Formula	Space group	System	Functional	Mean density of states in a window of roughly ±0.2 eV centred on EF [states/eV per atom]	Average Fermi velocity [10⁵ m/s]	ΔE vs. the undeformed cell [meV/atom]	Uniaxial tensile stress (negative in compression) [GPa]
CrB-type YSi	Cmcm, no. 63	uniaxial strain ε = -4.5% along [010]	DFT-HSE06	0.410	5.506	30.33	-10.52